DFT results

ScWN3 [Pmc21] | DFT-HSE06 | calculated minimum direct band gap: 2.889 eV